bond-breaking step SiH₄* → SiH₃* + H* on fluorine-precovered molybdenum (110), 7.1 F nm⁻², supercell area of 1.12 nm² | RPBE//rev-vdW-DF2 (remark: the layer rearranges into a higher form than its reference, and a lower one may exist; an adsorbed state may be short-lived) | reverse activation barrier from the separately adsorbed products 0.32 eV